V_O defect in the interface region of a-HfO2 on a-In2O3, 2.6 Å deep in the a-In2O3 layer measured from interface 2, bonded to 4 In by TASK (remark: one site in one model; shallow levels aren't counted; a lower structure may be missing) => stable charge state q for any EF in the a-In2O3 gap 2 e